At the r2SCAN+rVV10 level, MnPt$_3$Se$_8$ (R-3m, #166) shows an electrons per atom (filled shells, Mn 3d) of 5.3, a band centre from the valence band top (filled shells, Mn 3d) of -3.55 eV, an electrons per atom (filled shells, Pt 5d) of 8.4, a band centre from the valence band top (filled shells, Pt 5d) of -4.19 eV, an electrons per atom (filled shells, Se 4p) of 4.3 and a band centre from the valence band top (filled shells, Se 4p) of -3.38 eV.
According to r2SCAN+rVV10, ZrSnF$_6$ (Cmme, #67) has an electrons per atom (filled shells, F 2p) of 5.6 and a band centre from the valence band top (filled shells, F 2p) of -3.86 eV.
According to r2SCAN, BaPt$_2$Al (Pmmn, #59) has an electrons per atom (filled shells, Ba 5p) of 6.0, a band centre from the Fermi level (filled shells, Ba 5p) of -13.56 eV, an electrons per atom (filled shells, Pt 5d) of 9.2, a band centre from the Fermi level (filled shells, Pt 5d) of -3.17 eV, an electrons per atom (filled shells, Al 3p) of 2.3 and a band centre from the Fermi level (filled shells, Al 3p) of -3.45 eV.
At the r2SCAN+rVV10 level, (NH$_4$)$_3$(HSO$_4$)(SO$_4$) (C2, #5) shows an electrons per atom (filled shells, N 2p) of 4.2, a band centre from the valence band top (filled shells, N 2p) of -6.99 eV, an electrons per atom (filled shells, H 1s) of 0.4, a band centre from the valence band top (filled shells, H 1s) of -7.22 eV, an electrons per atom (filled shells, S 3p) of 1.3 and a band centre from the valence band top (filled shells, S 3p) of -5.93 eV.
At the r2SCAN level, Zr$_6$C$_5$O (C2/m, #12) shows an electrons per atom (filled shells, Zr 4d) of 2.7, a band centre from the Fermi level (filled shells, Zr 4d) of -3.82 eV, an electrons per atom (filled shells, C 2p) of 3.3, a band centre from the Fermi level (filled shells, C 2p) of -3.17 eV, an electrons per atom (filled shells, O 2p) of 4.9 and a band centre from the Fermi level (filled shells, O 2p) of -6.27 eV.
According to r2SCAN, Ba$_2$SnS$_3$F$_2$ (Pnma, #62) has an electrons per atom (filled shells, S 3p) of 4.9, a band centre from the valence band top (filled shells, S 3p) of -1.29 eV, an electrons per atom (filled shells, F 2p) of 5.8 and a band centre from the valence band top (filled shells, F 2p) of -3.45 eV.
At the r2SCAN level, Sr2Pd4ZnGa3 (P-4m2) shows an electrons per atom (filled shells, Pd 4d) of 9.4, a band centre from the Fermi level (filled shells, Pd 4d) of -3.35 eV, an electrons per atom (filled shells, Zn 3d) of 10, a band centre from the Fermi level (filled shells, Zn 3d) of -7.39 eV, an electrons per atom (filled shells, Ga 4s) of 1.4 and a band centre from the Fermi level (filled shells, Ga 4s) of -6.52 eV.
At the r2SCAN level, PdCu$_2$Zn (I-4m2, #119) shows an electrons per atom (filled shells, Pd 4d) of 9.5, a band centre from the Fermi level (filled shells, Pd 4d) of -3.34 eV, an electrons per atom (filled shells, Cu 3d) of 9.8, a band centre from the Fermi level (filled shells, Cu 3d) of -2.92 eV, an electrons per atom (filled shells, Zn 3d) of 10 and a band centre from the Fermi level (filled shells, Zn 3d) of -7.52 eV.
At the r2SCAN+rVV10 level, ZrTi$_4$Te$_8$ (R-3m, #166) shows an electrons per atom (filled shells, Zr 4d) of 3.0, a band centre from the Fermi level (filled shells, Zr 4d) of -3.34 eV, an electrons per atom (filled shells, Ti 3d) of 2.9, a band centre from the Fermi level (filled shells, Ti 3d) of -2.22 eV, an electrons per atom (filled shells, Te 5s) of 1.8 and a band centre from the Fermi level (filled shells, Te 5s) of -11.65 eV.
According to r2SCAN, TiAu$_2$Zn$_6$ (C2/m, #12) has an electrons per atom (filled shells, Ti 3d) of 3.3, a band centre from the Fermi level (filled shells, Ti 3d) of -1.78 eV, an electrons per atom (filled shells, Au 5d) of 9.7, a band centre from the Fermi level (filled shells, Au 5d) of -5.55 eV, an electrons per atom (filled shells, Zn 3d) of 10 and a band centre from the Fermi level (filled shells, Zn 3d) of -7.90 eV.
According to r2SCAN, Mg4Pd7Pt (P-1) has an electrons per atom (filled shells, Pd 4d) of 9.5, a band centre from the Fermi level (filled shells, Pd 4d) of -2.69 eV, an electrons per atom (filled shells, Pt 5d) of 9.3 and a band centre from the Fermi level (filled shells, Pt 5d) of -2.84 eV.
According to r2SCAN, Zr$_4$Zn$_2$In (Cc, #9) has an electrons per atom (filled shells, In 5p) of 2.6 and a band centre from the Fermi level (filled shells, In 5p) of -2.03 eV.
According to r2SCAN+U+rVV10, RbKMn2Br6 (C2/c) has an electrons per atom (filled shells, Br 4p) of 5.7 and a band centre from the valence band top (filled shells, Br 4p) of -1.31 eV.
At the r2SCAN+rVV10 level, CsAcSeS (R3m, #160) shows an electrons per atom (filled shells, Cs 5p) of 5.9, a band centre from the valence band top (filled shells, Cs 5p) of -7.72 eV, an electrons per atom (filled shells, Ac 6d) of 1.7, an electrons per atom (filled shells, Ac 5f) of 0.5, a band centre from the valence band top (filled shells, Ac 5f) of -1.75 eV and an electrons per atom (filled shells, Se 4p) of 4.8.
At the r2SCAN+rVV10 level, La$_2$SnSe (I4$_1$/amd, #141) shows an electrons per atom (filled shells, La 5d) of 2.0, a band centre from the Fermi level (filled shells, La 5d) of -2.14 eV, an electrons per atom (filled shells, La 4f) of 0.1, a band centre from the Fermi level (filled shells, La 4f) of -1.49 eV, an electrons per atom (filled shells, Sn 5s) of 1.3 and a band centre from the Fermi level (filled shells, Sn 5s) of -6.54 eV.
At the r2SCAN+rVV10 level, RbAgHfSeS$_2$ (P2$_1$/m, #11) shows an electrons per atom (filled shells, Rb 4p) of 6.0, a band centre from the valence band top (filled shells, Rb 4p) of -10.87 eV, an electrons per atom (filled shells, Ag 4d) of 9.8, a band centre from the valence band top (filled shells, Ag 4d) of -4.01 eV, an electrons per atom (filled shells, Hf 5d) of 2.6 and an electrons per atom (filled shells, Se 4p) of 4.7.